Computed values

We ran TPSS on AlGaTe3 (No. 44) (1/1 superlattice) and found that its threshold energy for strong absorption (10 per micrometer) is 2.503 eV, its reflectance R at λ = 589 nm is 27.72 %, its index of refraction at 589 nm is 3.212, its extinction coefficient at 589 nm is 0.188, its index of refraction at 193 nm is 1.405 and its extinction coefficient at 193 nm is 2.166.

We ran r2SCAN meta-GGA on SrCaMgH6 (No. 156) (1/1 superlattice) and found that its ΔEf is -0.5 eV atom⁻¹.

We ran r2SCAN meta-GGA on ordered PbSe0.5S0.5 (No. 164) (3/3 superlattice) and found that its bulk elastic modulus is 55 GPa.

When a two-dimensional structure of Pb2Bi2S5 (bilayer, 0° twist, S atop Bi) is calculated with DFT-LDA, the calculated bandgap is 0.8 eV.

When LiCuGeSe3 (P1) (2 + 2 superlattice) is calculated with DFT (PBEsol), the average distance between Li and its 4 nearest neighbours is 2.499 Å.

We ran DFT (PBEsol) on MnSnNi6 (No. 123) (1/1 superlattice) and found that its cell volume per atom is 12 Å3/atom.

When CoVS3 (No. 11) is calculated with MACE-MPA-0 (machine-learned potential), the bulk elastic modulus is 66 GPa.

When scandium monoselenide (No. 194) is calculated with MS-PBEl, the density of states within about 0.4 eV of the Fermi energy is 0.488 states/eV per atom.

We ran sX-LDA on K2Na2PoTe (No. 99) (1/1 superlattice) and found that its threshold energy for strong absorption (10 per micrometer) is 2.953 eV, its reflectance R at λ = 589 nm is 17.63 %, its index of refraction at 589 nm is 2.435, its extinction coefficient at 589 nm is 0.163, its index of refraction at 193 nm is 1.051 and its extinction coefficient at 193 nm is 1.556.

When IrCo4 (No. 87) is calculated with DFT (PBEsol), the cell volume per atom is 11 Å3/atom.

When TaNbS (No. 99) (1/1 superlattice) is calculated with rVV10, the ΔEf is -0.7 eV atom⁻¹.

We ran DFT (PBEsol) on CuNi (No. 187) (3/3 superlattice) and found that its density is 9.351 g/cm^3, its mean NN distance is 2.462 Å, its lattice parameter along the a axis is 2.478 Å, its c is 12.25 Å, its average distance between Ni and its 12 nearest neighbours is 2.471 Å and its average distance between Cu and its 12 nearest neighbours is 2.500 Å.